With r²SCAN+rVV10, we obtain for Ru2WO7 (ruthenium tungsten oxide) (Cmmm) a density of 6.50 g/cm³, an energy above competing phases of 318 meV/atom, a cohesive energy of 5.53 eV/atom and a states at Fermi level of 0.29 per eV per atom. With r²SCAN+U, we obtain for BiZn2FeO5 (bismuth zinc iron oxide) (P6_3/mmc) a largest atomic moment of 3.88 μB, a magnetisation of 0.00 T and a lead of parallel spins over the best other order of -160 meV per magnetic atom.